First-principles data

We ran r²SCAN with HSE06 band edges on an Er-site vacancy in NaErS2 (space group R-3m) (remark: further charges may be stable) and found that its zero-phonon transition energy for electron capture by the q = -2 defect is 1.81 eV, its reorganisation energy λ for electron capture by a centre of charge -2 is 0.61 eV, its mean phonon energy of the q → q − 1 electron-capture transition with q = -2 is 24 meV, its lower bound to the Huang-Rhys S factor for electron capture at a centre in charge state -2 is 25.2, its classical electron capture barrier ΔE_b (initial charge -2) is 0.59 eV and its vertical emission energy for radiative electron capture by the -2 state is 1.20 eV. When the (0001) surface plane of Fe2ScF9 (space group P-3m1) (outermost layer a half-occupied layer of F, subsurface Fe) is calculated with r²SCAN+U, the μ_loc (topmost Fe atoms) is 3.80 μ_B. When the (001) surface plane of Ca2CrNbO6 (space group P21/c) (outermost layer Ca2O2, subsurface 2 O, from the bulk band edges) is calculated with HSE06, the CBM depth below vacuum is 0.89 eV. We ran r2SCAN on a randomly substituted solid solution of Pd0.492Rh0.508 (space group Fm-3m) and found that its E_form is 0.08 eV per atom. We ran r²SCAN+rVV10 on NdTe2Se (space group Cmcm) and found that its Fermi-level density of states g(E_F) in the presence of SOC is 0.17 per eV per atom. When Mn in dilute solid solution in sulphotsumoite (Bi3Te2S) is calculated with r²SCAN+rVV10 (remark: it replaces Bi), the ΔH_sol at saturation is 0.61 eV, the ΔV on adding the solute is -10.9 Å³ per solute atom and the solute magnetic moment is 4.3 μ_B. We ran r²SCAN with HSE06 band edges on F on O's site in BaAg2MgV2O8 (space group P-3) (site 2d at 1/3 2/3 0.98) (remark: further charges may be stable) and found that its luminescence band width at room temperature for capture of a hole by the defect with charge 0 is 0.67 eV. When migration of the Ru interstitial in Si (silicon) (neutral charge state, unpaired electrons: 2) is calculated with r2SCAN (remark: By the program's test, r2SCAN's top is a crossing of two electronic states, and not a smooth saddle), the 3D migration energy barrier E_m is 1.10 eV. When a Sb interstitial in BiSb3Se6 (space group P21/m) (growth conditions giving the lowest defect formation energy) is calculated with r²SCAN+rVV10 with HSE06 band edges (remark: further charges may be stable), the formation energy E_f of the defect with charge +3 for a Fermi level at the top of the valence band is -0.30 eV and the formation energy E_f of the defect with charge +1 for a Fermi level at the top of the valence band is 1.06 eV. When the complex formed by a Hf-site vacancy and an O-site vacancy in ferroelectric orthorhombic hafnium dioxide is calculated with PBE0 (remark: the host may rearrange around v_Hf–v_O(+1); the host may rearrange around v_Hf(-1); v_Hf can rearrange into a lower defect), the binding energy (V_Hf (q = -1) + V_O (q = +2) -> (V_Hf–V_O) (q = +1), positive means attraction) is 1.79 eV. We ran r2SCAN on the (0001) surface plane of Ba2MgC6O6N6 (space group R-3) (outermost layer Ba, subsurface C3O3N3) and found that its occupied surface-state level above the bulk VBM is 0.14 eV and its direction-averaged surface stress (tensile positive) is -0.4 N/m. When an excess electron self-trapped as a small polaron in MnAlSi (space group I4mm) is calculated with r2SCAN (remark: no self-trapped carrier was found), the E_ST is 0.00 eV. When the (11-1) surface plane of Bi5Ti2O12 (space group C2/m) (outermost layer Bi, subsurface 3 O) is calculated with r2SCAN, the surface relaxation Δz of the outer Bi atoms (relative to the slab center, outward positive) is -0.12 Å. We ran HSE06 on the (110) surface plane of wurtzite-stannite Cu2MnGeS4 (outermost layer MnS, subsurface CuS, from the bulk band edges) and found that its ionization potential is 5.70 eV. When substitutional Br on the Te site in Ga2Te5 (digallium pentatelluride) (space group Cmc21) (site 4a: 0 0.14 0.57) is calculated with HSE06, the (+1/-1) charge transition level above the VBM is 1.06 eV and the (+1/-1) charge transition level below the CBM is 0.18 eV. When Sn vacancy in SnS2 (space group R-3m) (site 6c at 0 0 0.44, in the growth that favours it most) is calculated with r²SCAN+rVV10 with HSE06 band edges, the formation energy E_f of the defect with charge -4 for a Fermi level at the top of the valence band is 10.42 eV. We ran r²SCAN+rVV10 with HSE06 band edges on a Se-site vacancy in Ba2AsSe3Br (space group Pnma) (Wyckoff 8d, x = 0.21, y = 0.0, z = 0.42, optimal growth conditions for forming this defect) (remark: further charges may be stable) and found that its formation energy E_f of the defect with charge +2 for a Fermi level at the top of the valence band is -0.28 eV, its formation energy E_f of the defect with charge +1 for a Fermi level at the top of the valence band is 0.31 eV and its formation energy E_f of the defect with charge 0 for a Fermi level at the top of the valence band is 1.24 eV. We ran PBE0 on the complex formed by substitutional B on the Al site and substitutional Ge on the Al site in AlN (aluminum nitride) and found that its (+1/-1) charge transition level above the VBM is 4.85 eV. When KS2F9 (space group P-1) is calculated with HSE06, the calculated electronic band gap of a single layer is 5.44 eV. When the (011) surface plane of C28H26Mn2N4O10 (space group P-1) (outermost layer H (out of CH), subsurface 2 H (out of C3H3O), 2 H, a half-occupied layer of C, C3HO (out of C3H3O), H, C (out of CH) and CHNO, from the bulk band edges) is calculated with r²SCAN+rVV10, the CBM depth below vacuum is 2.85 eV. When a randomly substituted solid solution of Sr2.2Ba0.8V2O8 (space group R-3m) is calculated with HSE06 (remark: The cell didn't keep the structure that is given, since the atoms of one kind of site moved 0.18 Å together, so its values are those of a distorted form), the calculated E_g^SOC is 5.33 eV and the calculated E_g (direct) is 5.56 eV. When an O-site vacancy in double perovskite lanthanum zinc titanate (atomic position 4e: 0.34, 0.22, 0.04) is calculated with DD-RSH-CAM, the (+2/+1) charge transition level above the VBM is 3.78 eV, the (+2/+1) charge transition level below the CBM is 2.12 eV, the (+1/0) charge transition level above the VBM is 4.03 eV, the (+1/0) charge transition level below the CBM is 1.87 eV, the (0/-1) charge transition level above the VBM is 4.26 eV and the (0/-1) charge transition level below the CBM is 1.64 eV. When a Sn-site vacancy in cubic barium tin oxide (space group Pm-3m) (growth conditions giving the lowest defect formation energy) is calculated with r²SCAN with HSE06 band edges, the formation energy E_f of the defect with charge -3 for a Fermi level at the top of the valence band is 11.07 eV and the formation energy E_f of the defect with charge -4 for a Fermi level at the top of the valence band is 12.69 eV. When substitutional Li on the Cd site in CsHoCdTe3 (space group Cmcm) is calculated with r²SCAN+rVV10 with HSE06 band edges (remark: 4f levels left out), the (0/-1) charge transition level above the VBM is 0.05 eV and the (0/-1) charge transition level below the CBM is 2.15 eV. We ran r2SCAN on the (010) surface plane of LiScSiO4 (space group Pnma) (outermost layer a half-occupied layer of Li, subsurface O) and found that its surface relaxation Δz of the outer Li atoms (relative to the slab center, outward positive) is -0.11 Å. When the (100) surface plane of CuIrO4 (space group Cmmm) (outermost layer O, subsurface CuIrO2) is calculated with r2SCAN, the surface relaxation Δz of the outer O atoms (relative to the slab center, outward positive) is -0.01 Å. When substitutional Si on the Ga site in Cu3Ga3Te4Se2 (space group C2) (growth environment most conducive to this defect, lattice site 4c (0.12, 1.0, 0.86)) is calculated with r²SCAN+rVV10 with HSE06 band edges, the ΔH_f (E_F = E_VBM + E_g/2) is 0.79 eV. When a self-trapped hole in YBi(PO4)2 (space group I-4m2) is calculated with r2SCAN, the E_ST is 0.34 eV, the level position above the VBM is 1.34 eV and the strain energy of the distorted lattice is 1.00 eV. We ran r2SCAN on the (10-11) surface plane of Mn3Sn2Ge (space group P6/mmm) (outermost layer a half-occupied layer of Mn, subsurface Sn) and found that its direction-averaged surface stress (tensile positive) is 0.0 N/m. We ran r²SCAN+U on the (10-10) surface of Ba3Cr2MoO9 (space group P63/mmc) (ending in 2 O over Ba2Cr2O2, from the bulk band edges) and found that its CBM depth below vacuum is 2.73 eV. When Cr in dilute solid solution in Ti5NiSb3 (space group P63/mcm) is calculated with r2SCAN (remark: it replaces Ni; with a chemical potential of -0.71 eV for the replaced atom), the solution enthalpy referenced to the pure solute element is 0.88 eV. We ran r2SCAN on the (10-1) surface of Li3Ba2NbN4 (space group C2/c) (ending in Ba over N) and found that its direction-averaged surface stress (tensile positive) is 2.0 N/m.